| crystal | case | method | remark | result |
|---|---|---|---|---|
| PF3 adlayer on the Rh(211) surface | 1.07 nm² of surface per periodic cell | rev-vdW-DF2 | - | integral adsorption energy per adsorbate at 6.6 nm⁻² (negative if bound) -1.35 eV |
| adsorbed CH2CNH on Si-terminated CoSi2(111) | - | rev-vdW-DF2 | this method missed its lab check on binding energies | harmonic free energy of adsorption at 10 Pa and 200 °C -0.76 eV; harmonic free energy of adsorption at 10 Pa and 300 °C -0.47 eV; harmonic free energy of adsorption at 10 Pa and 400 °C -0.19 eV |